First-principles data

| crystal | case | method | remark | result |
|---|---|---|---|---|
| P on Zr's site in amorphous Zr41Si11N48 | mean over sites | r2SCAN | not checked against measurements; a learned potential made the glass; some hops differ from the host atom's; some hops don't start from their lowest state; sites were chosen for an easy hop of the host's atom | solute–vacancy binding energy for an adjacent Zr vacancy (positive = attraction) 0.10 eV; Ea(vacancy hop) − Ea(Zr self-hop), from barrier difference minus vacancy binding -1.02 eV |
| Hf on Zr's site in amorphous Ni50Zr50 | mean over sites | RPBE on r2SCAN geometries | not checked against measurements; a learned potential made the glass; only 2 sites gave a value; sites were chosen for an easy hop of the host's atom | solute–vacancy binding energy for an adjacent Zr vacancy (positive = attraction) -0.04 eV; vacancy-mediated migration barrier into an adjacent Zr vacancy 0.21 eV |